Calculations on an O vacancy near the interface of SiO2 on Si3N4 (model 2) (4.2 Å from interface 1 in a-SiO₂, coordinated by 2 Si) with HSE06 (remark: one site in one model; shallow levels aren't counted) yield a stable charge across the gap of amorphous Si3N4 of 0.00 e.